compound, symmetry, system, functional, remark, result
"B-doped InP (F-43m, 3.1×10²⁰ cm⁻³, 1.56% of In sites substituted)", -, "periodically repeated neutral impurity, at the pure host's r2SCAN+rVV10 lattice constants, SOC not included", LAK on r2SCAN geometries, not checked against measurements, number of mobile carriers per dopant in the bands of the host 0.00
elementary step Mo(CH2CHCH2)4* + O* ⟶ Mo(CH2CHCH2)3* + CH2CH(CH2)O* on O-precovered Mo(110) at 9.1 O per nm², -, 1.75 nm² of surface per periodic cell, r2SCAN+rVV10//rev-vdW-DF2, "the same calculation in rev-vdW-DF2 missed its lab check on clean surfaces' barriers; the barrier may be far too high, as the path may not begin at the reactant's lowest pose; the path's real top is probably higher; only an estimate, as no saddle converged", activation barrier with respect to the separately adsorbed reactants 2.77 eV
ZrHfO4, "Pc, monoclinic", "Al-on-Zr substitution paired with an Al-on-Zr substitution, polar orthorhombic phase, Hf and Zr in alternate (001) planes, charge -1, spin 1/2, about C1 symmetry, nucleus: O with 1 Al at 2.04 Å, 1 Zr at 2.04 Å, 1 Hf at 2.14 Å and 1 O at 2.24 Å, 2.24 Å from the atom with the most spin", DFT-HSE06, this charge is never the stable one, isotropic hyperfine interaction with the oxygen-17 nucleus -59.9 MHz; ¹⁷O dipolar hyperfine coupling T (A∥ = a_iso + 2T) -35.4 MHz; nuclear quadrupole coupling constant of ¹⁷O -2.43 MHz; quadrupolar asymmetry parameter η_Q 0.56; site spin magnetisation (Voronoi-cell integration) 0.211 electrons; spin-up minus spin-down s occupation in the atom's PAW sphere 0.009 electrons
tetragonal MoSi2(110)/bcc Ta(110) coincidence interface with Al substituting for Si, -, "solute coverage 1 atom per 1.06 nm², 3:7 coincidence cell, 24.7° rotation, Ta strained 1.4% and -3.1%", DFT-r2SCAN, "this method missed its lab check; an idealized interface, with no sites tried inside the Ta; the conductor would break within itself first", "Rice-Wang ΔW_sep per solute, solute retained on the cleaved MoSi2 surface (< 0 embrittling) -0.43 eV; shift in the work of separation per unit interface area due to segregation, for cleavage leaving the solute on MoSi2 -0.06 J/m2"
bare bixbyite Y2O3(111), -, "S atom (in C2H5S; bonded to C, and to 3 Y of the surface) of reacted EtSH (split into C2H5S (on Y) and H (on O)), coverage 0.52 per nm²", r2SCAN on r2SCAN+rVV10 geometries, other products may be lower, "Bader atomic charge q(S) in the electronic ground state -0.80 e; final-state partial charge on S from Bader analysis, including the charge of the core hole -0.42 e; core-hole-induced increase in the adsorbate's Bader electron count (overestimates CT) 0.23"
a shorted capacitor of wurtzite Al0.67Sc0.33N (0001) between Pt(111) electrodes, -, "8 cation planes thick, ordered alloy with zigzag chains of the rarer cation, fcc Pt strained to fit the film, single domain, with In in place of all the outermost cations at its top interface", PBEsol on r2SCAN+rVV10 geometries, not checked against measurements; an interface reacted, E_up − E_down per unit area -1.50 J/m2
wurtzite AlN, P63mc, "Hf on Al's site next to Sc on Al's site, charge 0, spin 1/2, about C1 symmetry", DD-PBE0 on HSE06 geometries, -, total aluminum spin population 0.16 electrons; total hafnium spin population 0.27 electrons; total nitrogen spin population 0.26 electrons; total scandium spin population 0.31 electrons
3C-SiC, "F-43m, cubic", "Pt-on-Si substitution, 3C polytype, charge +1, spin 1/2, about C1 symmetry, nucleus: Si with 4 C at 1.86 to 1.88 Å, 3.12 Å from the atom with the most spin", r2SCAN on HSE06 geometries, the isotropic part lacks core polarization, ²⁹Si isotropic hyperfine coupling constant 12.7 MHz; anisotropic ²⁹Si hyperfine constant b (A∥ = a + 2b) 0.29 MHz
CH3OH adsorbate on Ir(211) precovered with ethylcyclopentadienyl at an areal density of 1.6 nm⁻², -, 1.82 nm² of surface per periodic cell, rev-vdW-DF2, -, Bader net charge Q_ads 0.06 e; change in work function due to adsorption -0.21 eV; wavenumber of the stiffest harmonic adsorbate mode 3415 cm^-1
"O-deficient site (V_O) with 2 F added, close to the a-ZrO2/a-SiO2 interface", -, "a-ZrO2 side of interface 1, d = 0.3 Å", DFT-HSE06, one site in one model; a lower structure may be missing; not checked against measurements, "ΔE_pass relative to F2 molecules, E_F at mid-gap of a-ZrO2 (negative = exothermic) -7.71 eV; passivation reaction energy using 2 HF as the source and giving off H2 (negative for exothermic), with E_F at mid-gap of amorphous ZrO2 -1.90 eV"
Ru(0001) (clean), -, "band of the C-C stretch of CH3 bonded to C (the lower in wavenumber of 2 such; one mode per cell) at the reacting site after the step AlMe2(OiPr) → AlMe(OiPr)* + Me*, cell covering 1.0 square nanometres", r2SCAN+rVV10, the product may have lower forms, ⟨d⟩ of the stretching bonds 1.516 angstrom; bond-parallel Cartesian force constant k_∥ between the two bonded atoms 18.3 eV/Å²; fraction of the band's vibrational character from the assigned motion 58 %
alpha-GaN, -, "Al-on-Ga substitution paired with a B-on-Ga substitution, charge +1, Cs symmetry, local vibrational mode: the 5th highest of 10 found about its light atoms, in a phonon gap", DFT-r2SCAN, "its lab check passed, but had no case like this; further local modes may be missing", vibrational frequency in the harmonic approximation 421 cm^-1; harmonic LVM frequency for ¹⁰B instead of ¹¹B at the defect B site 421 cm^-1; mode wavenumber in the harmonic approximation (one N 1.88 Å from the defect's Al labelled as ¹⁵N rather than ¹⁴N) 416 cm^-1
bare GaAs(110), -, "O atom (bonded to H and O) of intact adsorbed H2O2, coverage 0.74 per nm²", PBEsol ΔSCF on r2SCAN+rVV10 geometries, "not checked against measurements; at best metastable, as a reacted form is lower; less sure, as electrons probably drifted into a level that the hole pulls down", O 1s core-level shift (CLS) referenced to the O with H and O as bonded neighbors in isolated gas-phase H2O2 -3.44 eV
oxygen interstitial near the interface between orthorhombic Hf0.5Zr0.5O2(100) and amorphous Al2O3, -, "0.6 Å into the orthorhombic Hf0.5Zr0.5O2 from interface 1, bonded to 1 Al + 1 Hf + 1 O + 1 Zr at charge +2, bonded to 1 Al + 1 Hf + 1 Zr at charge -2", DFT-HSE06, one site in one model; the defect moves or rebonds away from this site; this method missed its lab check, effective Hubbard correlation energy U of the defect at charge +1 -0.63 eV; effective Hubbard correlation energy U of the defect at charge 0 1.91 eV; effective Hubbard correlation energy U of the defect at charge -1 -0.76 eV
monoclinic HfO2, P21/c, "Lu on Hf's site next to Zr on Hf's site, charge +1, spin 1, about C1 symmetry, nucleus: Hf with 7 O at 2.04 to 2.20 Å, 2.11 Å from the atom with the most spin", r2SCAN on HSE06 geometries, -, site spin magnetisation (Voronoi-cell integration) -0.017 electrons
a Si vacancy near the interface of Al2O3 on 4H-SiC(0001), -, "4.0 Å into the 4H-SiC from interface 2, the C face, (000-1), of 4H-SiC against Al2O3, at a site bonded to 4 C", DFT-HSE06, one site in one model; involves a charge that breaks a bond of the interface's own; a broken-symmetry spin state; this method missed its lab check, "Fermi contact term of the C-13 hyperfine interaction on the highest-spin-density atom, charge state -1 96.6 MHz"